Within strained cells' levels (r2SCAN, without spin-orbit coupling), monoclinic Ag₂Te₁₇ [C2, #5] (temperature: 600, bands: hse06, carriers: electrons, doping: 19) is found to have a deformation potential constant E1 for electrons of 1.9 eV.
SrBe(CN2)2 [Ccce] was studied in r2SCANh, where its net magnetic moment μ equals 0.0 Bohr magnetons per atom.
Within r2SCAN+U, rhombohedral Fe₂CrVO₆ [R3, #146] is found to have a largest atomic magnetic moment of 3.89 Bohr magnetons, a magnetization of 0.58 T and an energy of the lowest non-ferromagnetic order relative to the ferromagnetic state of -157 meV per magnetic atom.
Within r2SCAN, harmonic, tetragonal Tc₅Si₃ [I4/mcm, #140] is found to have a lowest Γ-point optical phonon frequency (r2SCAN, negative if imaginary) of 88 cm⁻¹, a highest optical phonon frequency at the Gamma point calculated with r2SCAN without LO/TO splitting of 535 cm⁻¹, a lowest cell-doubling phonon frequency (r2SCAN, negative if imaginary) of 71 cm⁻¹, a most negative vibrational frequency with the r2SCAN meta-GGA (0 if all frequencies are real) of 0 cm⁻¹, a max. phonon freq. (r2SCAN) of 535 cm⁻¹ and an average phonon frequency ⟨ω⟩ calculated with r2SCAN of 230 cm⁻¹.
trigonal Cd₂Te₃I₄ [P3̄m1, #164] was studied in r2SCAN+D4 with the gap of HSE06, with independent particles, where its imaginary refractive index k of the film at 193 nm equals 1.46 and its refractive index n of the film at 193 nm equals 1.93.
Within DD-r2SCANH, cubic Mg₄B₆O₁₃ [I4̄3m, #217] is found to have a theoretical band gap of 8.9 eV.
Within ensemble Monte Carlo (on r2SCAN's valleys corrected by HSE06), hexagonal ordered Cd₀.₂₅Zn₀.₇₅Se [P6₃mc, #186] (bands: hse06, direction: fastest, kelvin: 300, field: 100, length: 50) is found to have an average electron velocity over the first 50 nm at 100 kV/cm of 3.65 10⁷ cm/s and an electron mobility parallel to the electric field (Monte Carlo) of 950 cm2/V·s.
monoclinic ordered Ge₀.₇₅Si₀.₂₅S₂ [C2, #5] was studied in optB86b-vdW, where its net magnetic moment μ equals 0.0 Bohr magnetons per atom.
Be2BPN4 [Pc] (temperature: 300) was studied in DFT (r2SCAN), where its lattice thermal conductivity along the most conductive direction at 300 K (BTE, r2SCAN) equals 211.78 W m-1 K-1, its isotopically pure average lattice thermal conductivity at 300 K (r2SCAN, BTE) equals 204.93 W m-1 K-1, its r2SCAN BTE 4ph share of heat-carrying phonon scattering at T = 300 K equals 1.5 %, its mean free path above which phonons carry half of the heat at 300 K (Boltzmann transport, r²SCAN) equals 219.2 nm, its κph,a (300 K, r2SCAN BTE) equals 190.49 W m-1 K-1 and its BTE-calculated b-direction phonon thermal conductivity κph at 300 K in r2SCAN equals 197.57 W m-1 K-1.
monoclinic Cu₃PSe₃S [Cm, #8] was studied in strained cells' stresses (r2SCAN), where its input longitudinal modulus for the AMSET calculation equals 118 GPa.
rhombohedral Ga₃Rh₅O₁₂ [R3, #146] was studied in DFT (r2SCAN), where its rigidity modulus equals 98 GPa and its Young's modulus equals 258 GPa.
trigonal Fe₄CoPd [P3m1, #156] was studied in DFT (r2SCAN), where its atomic volume equals 12 Å^3/atom.
cubic Sc₂ReCu [Fm3̄m, #225] was studied in DFT (r2SCAN), where its formation energy equals -0.1 eV atom⁻¹.
orthorhombic GeB₃ [Imma, #74] was studied in DFT (r2SCAN), where its formation energy equals 0.0 eV atom⁻¹.
Within DFT (r2SCAN), hexagonal Zr₂BeAl₃ [P6₃/mmc, #194] is found to have a formation energy of -0.5 eV atom⁻¹.
Within r2SCAN, for the best-conducting or the mean polarisation, monoclinic tantalum triselenide (TaSe₃) [P2₁/m, #11] (wavelength: 633, thickness: 10) (remark: above a zero of ε1 at 0.38 eV that is too damped to count) is found to have a lowest plasmon energy for the most conductive or the average polarisation of 20.97 eV.